Crystal & System & Theory & Remark & ⟨E$_{seg}$⟩ per solute atom (from its most stable bulk TiSi$_2$ site, negative if bound) [eV] \\
\hline
S at the asymmetric 82° grain boundary (-1 3 -2)/(-1 0 1) in C54 TiSi2 & lowest arrangement found, 4.97 solute atoms per nm², with a the shortest axis and c the longest & r2SCAN & not checked against measurements; the solute changed the boundary's structure; a lower structure may exist & -3.06 \\